Simulation summary

According to HSE06, Cs3Bi (caesium bismuthide) (#225) has a computed direct band gap of 1.40 eV.
At the HSE (32% exact exchange) level, C in Al17Ga31N48 at −0.5% strain shows an energy above the strain-free binary end members of 15 meV per cation.
According to r2SCAN+rVV10, SnPm2I2 (#166) has an interlayer sliding barrier of 1.35 meV/Å².
At the r2SCAN+rVV10 level, the (1 1 0) ZnBa2N2 surface (#139) shows an EA (slab functional) of 2.25 eV and an ionisation energy IE at the slab's level of DFT of 2.91 eV.
According to r2SCAN+rVV10, ErNa3Cl6 (#29) has an E_form of -2.36 eV per atom.
At the r2SCAN+rVV10 level, the (0 0 1) LaAsSe surface (#129) shows a work function of 5.77 eV.
At the PBE level, the (110) surface of Re2Al (I4/mmm) shows a work function of 4.68 eV.
At the PBE bands corrected to HSE06 with PBE electron-phonon scattering, in energy-diffusion and device equations level, 3 µm of 2H-AlN, doped to 1e16 cm⁻³ shows an electrical breakdown voltage of 1940 V and a peak electric field at breakdown of 6.74 MV/cm.